Simulation summary

HSE06 (relaxed in HSE06) run on one added water molecule, intact or split into two hydroxyls, in amorphous Ga-Zn oxide (Ga:Zn = 1:2), at a site beside a void where it rests at charge 0 as two hydroxyls, with O bonded to Ga at 1.92 Å, Zn at 2.00 Å, Zn at 2.19 Å, and O bonded to Ga at 1.86 Å, Zn at 1.95 Å, Fermi level at the conduction band minimum, against water vapour (remark: a learned potential made the glass; not checked against measurements, and a related check on crystals missed; without dispersion; one site in one model) finished: formation energy (charge 0) = -1.09 eV
HISS run on substitutional indium (In_Si) near the interface in an amorphous SiO2-on-InGaZnO4 stack, both layers amorphous, 4-coordinated site (all O) in amorphous SiO2, 0.9 Å away from interface 2 (remark: one site in one model; shallow levels aren't counted; includes a wider rearrangement of the stack) finished: stable charge with the Fermi level at the VBM of amorphous InGaZnO4 = 1 e, stable charge with the Fermi level at the CBM of amorphous InGaZnO4 = -1 e
r2SCAN run on intermetallic PtAl2 (#225), freestanding nanowire (growth direction [110], diameter 1.14 nm), 25 atoms per unit cell, composition Al16Pt9 (remark: this method missed its lab check on elements' work functions) finished: work function = 4.28 eV
RPBE//rev-vdW-DF2 run on the reaction Pt(CH3)(Cp)* → Pt(CH3)* + (Cp)* on Pt(111) (remark: an adsorbate's ring lies on the surface, and has nearly left its metal; the saddle has no imaginary mode on a rigid slab) finished: activation barrier from the adsorbed reactant = 0.33 eV
ωB97M-V/SMD//B3LYP-D4 run on first intermediate on the H3O⁺ acid-hydrolysis route for aqueous cleavage of the Ge–O bond of Ge(OH)3–OGe(OH)3 (cluster model of GeO2), 2 further explicit waters, etchant at 1 mol/L, associative path; at this point: adduct finished: Ge-O Wiberg bond order (bond to the leaving group) = 0.71, intrinsic atomic orbital charge on the central Ge = 1.75 e, intrinsic atomic orbital charge on the leaving O = -0.93 e
r2SCAN run on cuprite (Cu2O), N–Zn defect pair (NO–ZnCu), charge 0, atom: Cu with 1 N at 1.82 Å and 1 O at 1.86 Å, 1.8 Å from the defect finished: Bader charge of Cu (ground state) = 0.50 e, change in the Bader charge of Cu (from the perfect crystal) = -0.05 e
HSE06-D3(BJ)//r²SCAN+rVV10 run on (001)-oriented silicon with a clean 2×1 surface, reaction SiH3Cl(g) → SiH2Cl* + H* (dissociative adsorption) at facing atoms of two dimer rows (bare Si and bare Si), simulation cell of area 2.36 nm² (remark: r2SCAN+rVV10 missed its lab check on barriers) finished: activation barrier (from the adsorbed state) = 0.11 eV, overall barrier (largest rise from any state to a later one) = 0.11 eV
harmonic transition-state theory on RPBE//rev-vdW-DF2 run on reaction AlH3(N(CH3)3)* → AlH2(N(CH3)3)* + H* on Al-terminated Al3Ti(110) precovered with 3.6 N(CH3)2 per nm², A = 1.4 nm² (remark: the layer rearranges into a higher form than its reference, and a lower one may exist; any barrier to entering the layer is left out; may be too fast, as any rise to the separated fragments isn't counted) finished: log10 of the reaction probability per collision from the gas (300 °C, if the layer doesn't block it) = -14.8